Formula, Space group, System, Theory, Remark, Result
rhombohedral BaTiO3, R3m, "S on O's site, with the pure elements as reservoirs", HSE06 hybrid DFT, not checked against measurements, formation energy with Fermi level in mid gap 4.01 eV; most stable charge with Fermi level in mid gap 0.00 e; formation energy with Fermi level at valence band top (charge +4) -2.17 eV; formation energy with Fermi level at valence band top (charge +2) 0.81 eV; formation energy with Fermi level at valence band top (charge 0) 4.01 eV
ordered Hf0.5Zr0.5O2, "Cmmm, #65", "point defect Ce_Hf, with the pure elements as reservoirs", HSE06 hybrid DFT, a hybrid suits this metal reservoir poorly; not checked against measurements, formation energy with Fermi level in mid gap 0.42 eV; most stable charge with Fermi level in mid gap 0.00 e; formation energy with Fermi level at valence band top (charge 0) 0.42 eV; formation energy with Fermi level at valence band top (charge -1) 3.77 eV